First-principles data

| formula | space group | case | theory | remark | result |
|---|---|---|---|---|---|
| N2O adsorbate on hydroxylated monoclinic HfO2(-111) with surface densities of 2.3 nm⁻² terminal OH, 2.3 nm⁻² bridging OH and 2.3 nm⁻² H2O | - | coverage 0.76 per nm², intact | RPBE-D3//r²SCAN+rVV10 | not checked against measurements | adsorption energy (negative if bound) -0.28 eV |
| wurtzite GaN co-doped with Mg (8.33% of cation sites) and Ti (8.33% of cation sites) | - | (0001) film at 0% biaxial strain, one quasi-random Ga40Mg4Ti4N48 cell, single domain | PBEsol | not checked against measurements | elastic constant C11 313 GPa; elastic constant C12 129 GPa; elastic constant C13 100 GPa; elastic constant C33 321 GPa; elastic constant C44 82 GPa |
| bare Cu(100) surface | - | ordered monolayer of the thiol C8H18S (R-SH → RS* + ½ H2, R = octyl) | optB88-vdW on rev-vdW-DF2 geometries | this kind of calculation missed its lab check; without the metal adatoms that real thiolates bind | packing density with the lowest energy per molecule (out of 3.94, 4.51 and 5.26) 3.94 molecules/nm² |
| otherwise H-covered Si(001)-2×1, with its top three layers of Ge | - | reaction Cl* + H* → HCl(g) (recombinative desorption) at neighbouring atoms of two dimers in one row (Ge-Cl and Ge-H), 2.36 nm² cell | RPBE//r²SCAN+rVV10 | not checked against measurements | reaction energy (to the separated products) 1.63 eV; reaction energy (to the adsorbed products, before desorption) 1.44 eV; desorption energy of the gaseous product 0.20 eV |
| clean Mo(110) surface | - | C atom (in C12H11Mo; bonded to H and 2 C, and to Mo of the surface) of reacted Mo(C6H6)2 (split into C12H11Mo (on Mo) and H (on Mo)), coverage 0.89 per nm² | RPBE ΔSCF on r²SCAN+rVV10 geometries | its lab check passed, but had no case like this; other products may be lower | core-level C 1s binding energy (from the Fermi level, calibrated to one measured line) 284.06 eV |
| WCl5 adsorbed on hydroxylated m-ZrO2(-111), 4.5 bridging OH nm⁻² | - | coverage 0.75 per nm², intact | ωB97M-V//r²SCAN+rVV10 | not checked against measurements; a bond of the surface opens | adsorption energy (negative if bound) -3.66 eV |
| bare, unpassivated amorphous InGaZnO4 | - | Cl atom (bonded to Al, and to Zn of the surface) of intact adsorbed AlMe2Cl, coverage 0.86 per nm² | r²SCAN+rVV10 | one small patch, and a learned potential made the glass; at best metastable, as a reacted form is lower | bond length Cl-Al 2.39 Å; bond length Cl-Zn (to the surface) 2.30 Å; height above the adsorbate-free surface's top heavy atom 0.5 Å |
| Si2N2O | Cmc21 | B on Si's site next to a vacancy of N, charge 0 | r2SCAN | - | Bader charge of N (mean over 2 atoms 2.8 Å from the defect's centre) -2.29 e; Bader charge of Si (one atom 2.9 Å from the defect's centre) 3.12 e; Bader charge of Si (one atom 3.3 Å from the defect's centre) 3.12 e; Bader charge of O (one atom 3.4 Å from the defect's centre) -1.64 e; Bader charge of Si (one atom 3.4 Å from the defect's centre) 3.12 e; Bader charge of Si (one atom 3.5 Å from the defect's centre) 3.12 e |
| aqueous cleavage of the Si-O bond of Si(OH)3-OAl(OH)3⁻ (a cluster model of a silicate of Al) by HF2⁻ | - | 3 further explicit waters, etchant at 1 mol/L, associative path | ωB97M-V/SMD//B3LYP-D4 | this method missed its lab check; continuum solvation is poor at so high a charge; includes the metal's uptake of water; the metal may hold too few waters; forms with a further bridge, which can be much lower, were left out | Gibbs energy of the reactant complex relative to the separated reactants (25 °C) 1.6 kJ/mol; Gibbs energy of the first transition state relative to the separated reactants (Si-F forms, 25 °C) 53.7 kJ/mol; Gibbs energy of the first intermediate relative to the separated reactants (adduct, 25 °C) 51.9 kJ/mol; Gibbs energy of the second transition state relative to the separated reactants (2 H transfers, 25 °C) 59.4 kJ/mol; Gibbs energy of the second intermediate relative to the separated reactants (adduct, 25 °C) 35.0 kJ/mol; Gibbs energy of the third transition state relative to the separated reactants (Si-O breaks, 25 °C) 39.2 kJ/mol |
| CCC* → C2* + C* on Si-terminated tetragonal WSi2(112) | - | - | harmonic transition-state theory on r²SCAN+rVV10//rev-vdW-DF2 | the same calculation in rev-vdW-DF2 missed its lab check on barriers; the surface itself rearranges | log10 of the forward rate constant in s⁻¹ (200 °C) -8.6; log10 of the forward rate constant in s⁻¹ (300 °C) -4.8; log10 of the forward rate constant in s⁻¹ (400 °C) -2.1; log10 of the backward rate constant in s⁻¹ (300 °C, per site at unit coverages) 4.6 |
| amorphous multicomponent oxide with In, Ga and Zn cations in a mole ratio of 2:1:2 | - | O atom (neighbours Zn at 2.00 Å (which has 4 O), Zn at 2.02 Å (4 O), In at 2.18 Å (5 O), In at 2.25 Å (6 O); 2.7 Å from the defect) at an O vacancy (charge 0; the missing O was bonded to 2 Ga and 1 Zn; nearest metals Ga at 1.4 Å, Ga at 1.7 Å, Zn at 2.0 Å, Zn at 3.0 Å and In at 3.2 Å) | LAK on r²SCAN geometries | such values missed their lab check; a learned potential made the glass | quadrupole coupling C_Q of ¹⁷O 2.45 MHz; field-gradient asymmetry η 0.41 |
| amorphous Al2O3 with a surface OH density of 7.2 nm⁻² | - | Ti atom (bonded to 4 O, and to O of the surface) of intact adsorbed Ti(OMe)4, coverage 0.90 per nm² | r²SCAN on r²SCAN+rVV10 geometries | one small patch, and a learned potential made the glass; the surface is metastable, as it has a lower form; less sure, as electrons probably drifted into a level that the hole pulls down | Bader charge of Ti (with the core hole, counting its charge) 2.01 e; adsorbate's gain of Bader electrons with the core hole (which overstates the charge transfer) 0.25 |
| zinc-blende indium phosphide | F-43m | Cd substituting for In (CdIn), charge -1, no free-carrier scattering, 1e20 defects/cm³ | r²SCAN + T-matrix and Boltzmann transport | this method missed its lab check on dopants that give free carriers; the defect's scattering is probably a little low | mean phonon-defect scattering rate (0.5 THz) 0.0073 ns⁻¹; mean phonon-defect scattering rate (1 THz) 0.19 ns⁻¹; mean phonon-defect scattering rate (1.5 THz) 4.5 ns⁻¹; mean phonon-defect scattering rate (2 THz) 24 ns⁻¹; mean phonon-defect scattering rate (3 THz) 22 ns⁻¹ |
| atomic B adsorbed on Al-terminated θ-CuAl2(001) | - | - | rev-vdW-DF2 | - | net Bader charge on the adsorbate -2.33 e; work function change on adsorption (one adsorbate per 1.46 nm²) 0.13 eV; highest harmonic wavenumber of the adsorbate 512 cm-1 |
| Al(N(CH3)2)2F* decomposition to Al(N(CH3)2)F* and N(CH3)2* on the Al-terminated (110) surface of Al3Ta | - | - | harmonic transition-state theory on RPBE//rev-vdW-DF2 | - | log10 of the forward rate constant in s⁻¹ (200 °C) 2.8; log10 of the forward rate constant in s⁻¹ (300 °C) 4.6; log10 of the forward rate constant in s⁻¹ (400 °C) 5.9; log10 of the backward rate constant in s⁻¹ (300 °C, per site at unit coverages) 6.2; log10 of the reaction probability per collision from the gas (300 °C) -1.4 |
| the fcc Al(111) / CsCl-type NiAl(110) junction | - | listed from the bottom up, matched at 10:6 surface cells, strained by up to 0.7%, each crystal's close-packed rows turned from the last one's by 19° | r2SCAN | an idealized interface | net Bader charge per area of the lower Al 5.8 e/nm²; net Bader charge per area of the upper NiAl -5.8 e/nm² |